Compound	Symmetry	Case	Theory	Remark	Result	expt.
VMoIrAu	Pmmm, orthorhombic	at the lattice parameters of VMoIrRh	DFT (PBEsol)	-	density of states within about 0.2 eV of the Fermi energy 0.733 states/eV per atom; Fermi velocity averaged over the Fermi surface 3.694 10⁵ m/s; direction-averaged Drude plasma frequency 5.375 eV; (ρλ)_avg over directions 9.001 10⁻¹⁶ Ω m²	-
Au₅Tl	Cmmm, orthorhombic	-	HSE06 hybrid DFT	-	density of states within about 0.2 eV of the Fermi energy 0.247 states/eV per atom	-
SnGe₂C	R3m, rhombohedral	-	v2-sregTM	-	density of states within about 0.2 eV of the Fermi energy 0.056 states/eV per atom	-
MoNi₄	R3̄m, rhombohedral	-	AM05	doubtful	density of states within about 0.2 eV of the Fermi energy 1.663 states/eV per atom	-
MnP-type WP	Pnma	-	HISS	-	density of states within about 0.2 eV of the Fermi energy 0.252 states/eV per atom	-
Ti₄C₂SiSn	P6̄m2, hexagonal	-	WC	-	density of states within about 0.2 eV of the Fermi energy 0.413 states/eV per atom	-
La3MnSb	P4mm	-	DFT (PBEsol)	-	density of states within about 0.2 eV of the Fermi energy 0.659 states/eV per atom	-
Ti₂Te	P6₃/mmc, hexagonal	-	SOGGA	-	density of states within about 0.2 eV of the Fermi energy 0.612 states/eV per atom	-
triiron silicide	Fm3̄m, cubic	-	DFT-LDA	-	density of states within about 0.2 eV of the Fermi energy 1.069 states/eV per atom; Fermi velocity averaged over the Fermi surface 1.626 10⁵ m/s; spin polarisation in the vicinity of the Fermi level 47.73 %; maximum local spin moment 2.283 Bohr magnetons	ordered moment 2.2 μB (DO3, for Fe, Fe [B] site, 8 Fe neighbours)
Pt₂PdAl	Fmmm, orthorhombic	-	BLYP	-	density of states within about 0.2 eV of the Fermi energy 0.532 states/eV per atom	-
La4N3	Pm-3m	-	HSE06 hybrid DFT	-	density of states within about 0.2 eV of the Fermi energy 0.265 states/eV per atom; shear modulus (VRH average) 64.57 GPa; VRH-averaged elastic modulus E 161.4 GPa; C11 199.5 GPa; C12 61.34 GPa; C44 61.73 GPa	-
SrPdCuGe₂	I4̄m2, tetragonal	at a pressure of 8 GPa	SG4	-	density of states within about 0.2 eV of the Fermi energy 0.462 states/eV per atom	-
BaSr₃SnGe₃	Pmm2, orthorhombic	-	HISS	-	density of states within about 0.2 eV of the Fermi energy 0.251 states/eV per atom	-
Ba₂Au₃	R3̄m, rhombohedral	-	DFT (PBEsol)	-	density of states within about 0.2 eV of the Fermi energy 0.490 states/eV per atom; shear modulus (VRH average) 14.72 GPa; VRH-averaged elastic modulus E 39.38 GPa; C11 73.22 GPa; C12 47.30 GPa; C13 30.47 GPa	-
B₃AlP₂Sb₂	P3m1, trigonal	-	r2SCAN meta-GGA	-	density of states within about 0.2 eV of the Fermi energy 0.193 states/eV per atom	-
Hf₂C	P3̄1m, trigonal	-	WC	-	density of states within about 0.2 eV of the Fermi energy 0.854 states/eV per atom	-
ZnCu₂SnTe₃Se	Cm, monoclinic	-	r2SCAN meta-GGA	-	density of states within about 0.2 eV of the Fermi energy 0.053 states/eV per atom	-
MgHg2S3	Immm	on the lattice of MgCd2S3	r2SCAN meta-GGA	-	density of states within about 0.2 eV of the Fermi energy 0.230 states/eV per atom	-
palladium	Fm3̄m, cubic	uniaxial strain ε = +2.4% along [110]	LDA (VWN)	-	density of states within about 0.2 eV of the Fermi energy 2.245 states/eV per atom; Fermi velocity averaged over the Fermi surface 2.917 10⁵ m/s; direction-averaged Drude plasma frequency 7.321 eV; (ρλ)_avg over directions 4.092 10⁻¹⁶ Ω m²	unstrained Pd (Fm-3m): plasma energy 6.5 eV (crystalline, Drude fit)
Sc3Ru2Pt	P4/mmm	-	DFT-LDA	-	density of states within about 0.2 eV of the Fermi energy 0.379 states/eV per atom	-
Zr₄InAl	P6̄m2, hexagonal	-	HSE06 hybrid DFT	-	density of states within about 0.2 eV of the Fermi energy 0.803 states/eV per atom; shear modulus (VRH average) 54.85 GPa; VRH-averaged elastic modulus E 140.5 GPa; C11 182.8 GPa; C12 99.57 GPa; C13 50.61 GPa	-
W₂TaMo₃	P2/m, monoclinic	-	MS-PBEl	-	density of states within about 0.2 eV of the Fermi energy 0.407 states/eV per atom	-
CdPb₄S₂Se₃	Imm2, orthorhombic	at the lattice parameters of CdHg₄S₂Se₃	AM05	-	density of states within about 0.2 eV of the Fermi energy 0.089 states/eV per atom	-
TaRuPtCu	Pmmm, orthorhombic	-	HISS	-	density of states within about 0.2 eV of the Fermi energy 0.119 states/eV per atom	-
YZrSb₂	R3̄m, rhombohedral	-	DFT (PBEsol)	-	density of states within about 0.2 eV of the Fermi energy 0.529 states/eV per atom; Fermi velocity averaged over the Fermi surface 4.858 10⁵ m/s; shear modulus (VRH average) 41.08 GPa; VRH-averaged elastic modulus E 105.6 GPa; C11 134.9 GPa; C12 42.42 GPa	-
LiIr	P6̄m2, hexagonal	-	vdW-DF	-	density of states within about 0.2 eV of the Fermi energy 0.713 states/eV per atom; direction-averaged Drude plasma frequency 7.035 eV; free-carrier plasma energy in the ab plane 8.603 eV; free-carrier plasma energy in the c direction 0.671 eV; (ρλ)_avg over directions 7.906 10⁻¹⁶ Ω m²; in-plane ρλ product 5.298 10⁻¹⁶ Ω m²	-
Sc₄AgZn	P4/mmm, tetragonal	-	DFT (PBEsol)	-	density of states within about 0.2 eV of the Fermi energy 1.679 states/eV per atom; shear modulus (VRH average) 33.08 GPa; VRH-averaged elastic modulus E 85.86 GPa; C11 101.3 GPa; C12 47.68 GPa; C13 61.64 GPa	-
YGa₂	Cmcm, orthorhombic	at the lattice parameters of ScGa₂	BEEF-vdW	-	density of states within about 0.2 eV of the Fermi energy 0.512 states/eV per atom	-
Zr2TiNb6	Fmmm	at 3 GPa	HSEsol	-	density of states within about 0.2 eV of the Fermi energy 1.146 states/eV per atom	-
HfNb₂C₂N	P3m1, trigonal	-	DFT (PBEsol)	-	density of states within about 0.2 eV of the Fermi energy 0.302 states/eV per atom; shear modulus (VRH average) 194.7 GPa; VRH-averaged elastic modulus E 478.7 GPa; C11 539.9 GPa; C12 139.2 GPa; C13 196.4 GPa	-
BaPt₂Ga₂	I4/mmm, tetragonal	-	revTPSS	-	density of states within about 0.2 eV of the Fermi energy 0.531 states/eV per atom	-
TaWRu₄Ag₂	C2/m, monoclinic	-	r2SCAN+SOC	-	density of states within about 0.2 eV of the Fermi energy 0.756 states/eV per atom	-